First-principles data

* La<sub>3</sub>NTe<sub>3</sub> (#62): DFT-HSE06 volume 31.6 Å³ per atom